{"formula": "Ca4S3", "sg": "R-3m, no. 166", "xc": "r2SCAN", "bulk modulus B0 [GPa]": 47}
{"formula": "La2NOCl", "sg": "P3m1, no. 156", "xc": "SevenNet-l3i5 (machine-learned potential)", "bulk modulus B0 [GPa]": 55}
{"formula": "ScPd2Al3", "sg": "P6/mmm, no. 191", "xc": "r2SCAN", "bulk modulus B0 [GPa]": 129}
{"formula": "Co3Pd2Ni", "sg": "Imma, no. 74", "xc": "EAM (force field)", "remark": "doubtful: it relaxed to a cell whose proportions differ from the given one's by over 8%", "bulk modulus B0 [GPa]": 172}
{"formula": "KFeO3", "sg": "Pm-3m, no. 221", "case": "with the lattice vectors of KOsO3", "xc": "PET-OMat-S (machine-learned potential)", "bulk modulus B0 [GPa]": 91}
{"formula": "Pb3HgSe2Te2", "sg": "Amm2, no. 38", "xc": "PET-OMat-S (machine-learned potential)", "bulk modulus B0 [GPa]": 29}
{"formula": "TiB12", "sg": "Fm-3m, no. 225", "case": "with the lattice vectors of HfB12", "xc": "PBEsol", "bulk modulus B0 [GPa]": 220}
{"formula": "Ba4Sn2Bi5", "sg": "P2/m, no. 10", "xc": "PET-OMat-S (machine-learned potential)", "bulk modulus B0 [GPa]": 29}
{"formula": "Kr", "sg": "Fm-3m, no. 225", "case": "pressurized to 4 GPa", "measured": "Kr (solid, Fm-3m) at ambient pressure: bulk modulus = 3.34 GPa (4 K, piston-cylinder compression)", "xc": "HSE06+D3", "bulk modulus B0 [GPa]": 20}
{"formula": "Mg2RhAl", "sg": "P6_3/mmc, no. 194", "xc": "r2SCAN", "bulk modulus B0 [GPa]": 88}
{"formula": "W2RuPt", "sg": "P4/mmm", "xc": "PBEsol", "bulk modulus B0 [GPa]": 336}
{"formula": "TiV2Mo", "sg": "Immm, no. 71", "xc": "MACE-MPA-0 (machine-learned potential)", "bulk modulus B0 [GPa]": 164}
{"formula": "MgFe2Pd9", "sg": "I4/mmm, no. 139", "case": "ordering with I4/mmm symmetry, 67% of pairs unlike", "xc": "MACE-MPA-0 (machine-learned potential)", "bulk modulus B0 [GPa]": 150}
{"formula": "Sr3Sc3Ge2NbO14", "sg": "P321, no. 150", "xc": "MACE-MPA-0 (machine-learned potential)", "bulk modulus B0 [GPa]": 91}
{"formula": "Ba4Pd", "sg": "Pm-3m", "case": "on the lattice of Ba4Ni", "xc": "r2SCAN", "bulk modulus B0 [GPa]": 17}
{"formula": "SrCuSn", "sg": "P6_3/mmc, no. 194", "xc": "PBEsol", "bulk modulus B0 [GPa]": 47}